DFT results

formula	space group	case	method	remark	result
Sr-Mg-Cu-Ga compound SrMgCu2Ga2	P-3m1, trigonal	(11-20) surface, 4.3 Å film	optB88-vdW	-	mean density of states in a window of roughly ±0.2 eV centred on EF 0.378 states/eV per atom
Ta-Nb-Mn compound TaNb4Mn5	P4/mmm, tetragonal	(101) surface, 11.9 Å film	hybrid DFT (HSE06)	-	mean density of states in a window of roughly ±0.2 eV centred on EF 0.351 states/eV per atom
strontium platinum copper arsenide SrPtCuAs2	P4/nmm, tetragonal	-	DFT (r2SCAN)	-	mean density of states in a window of roughly ±0.2 eV centred on EF 0.244 states/eV per atom
CoMoP2	P63/mmc	-	hybrid DFT (HSE06)	doubtful	mean density of states in a window of roughly ±0.2 eV centred on EF 0.375 states/eV per atom
MoRh4Pt4	I4/mmm	(100) surface, 4.1 Å film	hybrid DFT (HSE06)	-	mean density of states in a window of roughly ±0.2 eV centred on EF 1.057 states/eV per atom
Sc2SbTe	P4/mmm, tetragonal	(110) surface, 14.5 Å film	DFT (LDA)	-	mean density of states in a window of roughly ±0.2 eV centred on EF 0.553 states/eV per atom
plutonium cobalt carbide PuCoC2	Amm2, orthorhombic	(010) surface, 11.2 Å film	rVV10	doubtful	mean density of states in a window of roughly ±0.2 eV centred on EF 1.468 states/eV per atom; spin polarisation near the Fermi level 89.78 %; maximum local spin moment 4.790 Bohr magnetons
Sc2TeS	R3m, rhombohedral	(11-20) surface, 7.5 Å film	v2-sregTM	-	mean density of states in a window of roughly ±0.2 eV centred on EF 0.803 states/eV per atom
calcium bismuth arsenide Ca2BiAs	P4/mmm, tetragonal	-	LDA (VWN)	doubtful	mean density of states in a window of roughly ±0.2 eV centred on EF 0.402 states/eV per atom; average Fermi velocity 8.571 10⁵ m/s
calcium platinum silicide CaPt3Si	I4mm, tetragonal	-	r2SCAN+SOC	-	mean density of states in a window of roughly ±0.2 eV centred on EF 0.237 states/eV per atom
Hf-Co-In compound Hf2Co2In	-	film, in (100) orientation,, about 7 Å thick (on the ordered crystal's own axes), with Ni for the outermost Co	DFT-PBEsol	-	mean density of states in a window of roughly ±0.2 eV centred on EF 0.858 states/eV per atom
La-Pd-Bi compound LaPdBi2	-	film, in (101) orientation,, about 8 Å thick (on the ordered crystal's own axes)	HSE12	-	mean density of states in a window of roughly ±0.2 eV centred on EF 0.441 states/eV per atom
ThBrCl	P21/m, monoclinic	-	r2SCAN-L	doubtful	mean density of states in a window of roughly ±0.2 eV centred on EF 0.472 states/eV per atom
Y-Au compound YAu4	C2/m, monoclinic	(110) surface, 10.6 Å film	hybrid DFT (HSE06)	-	mean density of states in a window of roughly ±0.2 eV centred on EF 0.313 states/eV per atom
strontium palladium antimonide SrPd2Sb	Pnma, orthorhombic	(100) surface, 3.9 Å film	HISS+SOC	-	mean density of states in a window of roughly ±0.2 eV centred on EF 0.741 states/eV per atom
titanium tantalum germanide TiTaGe	I4/mmm, tetragonal	(001) surface, 14.1 Å film	r2SCAN+SOC	-	mean density of states in a window of roughly ±0.2 eV centred on EF 0.595 states/eV per atom
SrPd2Ga	P63/mmc	(10-10) surface, 7.5 Å film	DFT (r2SCAN)	doubtful	mean density of states in a window of roughly ±0.2 eV centred on EF 0.287 states/eV per atom
W3Mo2Ge2Si8	C2/m, monoclinic	(110) surface, 7.8 Å film	r2SCAN+D3(BJ)+SOC	-	mean density of states in a window of roughly ±0.2 eV centred on EF 0.410 states/eV per atom
hafnium niobium antimonide HfNb2Sb	Cmcm, orthorhombic	(001) surface, 7.1 Å film	r2SCAN+SOC	-	mean density of states in a window of roughly ±0.2 eV centred on EF 0.883 states/eV per atom
hafnium zirconium niobium silicide HfZrNb2Si2	I4mm, tetragonal	(100) surface, 7.6 Å film	hybrid DFT (HSE06)	-	mean density of states in a window of roughly ±0.2 eV centred on EF 0.848 states/eV per atom
Pd-Sn compound PdSn	Pnma, orthorhombic	(110) surface, 8.3 Å film	DFT (r2SCAN)	-	mean density of states in a window of roughly ±0.2 eV centred on EF 0.442 states/eV per atom
scandium aluminum germanide Sc2Al3Ge2	C2/m, monoclinic	-	DFT (r2SCAN)	-	mean density of states in a window of roughly ±0.2 eV centred on EF 0.306 states/eV per atom
Th-Zn compound ThZn4	I4/mmm, tetragonal	(100) surface, 8.4 Å film	DFT-PBEsol	-	mean density of states in a window of roughly ±0.2 eV centred on EF 0.796 states/eV per atom
Pt-Ag-Cu compound PtAgCu2	P4/mmm, tetragonal	(110) surface, 3.9 Å film	DFT (r2SCAN)	doubtful	mean density of states in a window of roughly ±0.2 eV centred on EF 0.404 states/eV per atom